pristine Ru(0001), one impact of a neutral 25 eV F atom, 0 K slab, normal-incidence trajectory whose line lies 0.77 Å from one Ru at the top and 1.30 Å from another Ru 2.0 Å under the top / r2SCAN molecular dynamics (remark: not checked against measurements; one trajectory, not a mean) / kinetic energy of the reflected F: 14.74 eV / share of its energy that the reflected F keeps: 59.0 % / exit angle of the reflected F (from the normal): 71 degrees / scattering angle of the reflected F (from its incident direction): 109 degrees